DFT results

Crystal; Space group; System; Theory; Remark; Formation energy [eV]
Hf₄C₃N; Pm3̄m; V(N)⁰, supercell size: 32 atoms, reference: pure elements; SCAN; doubtful: it includes the strain energy of another functional's geometry; 4.35